Computed values

## Mo3WPt4 [Fmm2]
RPA@r2SCAN results
energy of mixing from MoPt and WPt in the Pmma structure: 4.114 meV/atom